At the EAM (force field) level, Pt2AgCu5 (#65) (ε_biax = +1.5% in the (010) plane) shows a volume of 13 Å³ per atom.
At the DFT (PBEsol) level, ZrO2 (P42/nmc) (+3.6% biaxial strain in the (001) plane, other dimensions held) shows a mean distance to the nearest neighbour of 2.103 Å, a shortest distance from O to its first shell of neighbours of 2.103 Å and a longest distance from O to its first shell of neighbours of 2.103 Å.